AlMe2Cl adsorbed on α-quartz SiO2(0001) with 9.7 geminal silanols per nm², coverage 0.70 per nm², intact by RPA@PBEsol//r2SCAN+rVV10 (remark: not checked against measurements; counts from the monomer, though the vapour can be largely dimers) -> E_ad (negative values indicate attraction to the surface) -1.06 eV